Simulation summary

formula  theory  remark  exchange rate per path for step descent at 25 °C [s⁻¹]  exchange rate per path for step descent at 100 °C [s⁻¹]  exchange rate per path for step descent at 250 °C [s⁻¹]  exchange rate per path for step descent at 400 °C [s⁻¹]
isolated Zr(ads) at step B (triangular microfacet) of Hf(0001)  transition-state theory on r2SCAN+rVV10 with PBEsol's prefactor  this method missed its lab check on barriers; the slab's magnetism may be an artefact; the prefactor is assumed, and may be tenfold off  240000  5.6e+06  2e+08  1.5e+09
isolated Sn(ads) at step B (triangular microfacet) of Rh(111)  transition-state theory on PBEsol  the same calculation in r2SCAN+rVV10 missed its lab check on barriers; the prefactor is assumed, and may be tenfold off  91  10000  2.3e+06  4.5e+07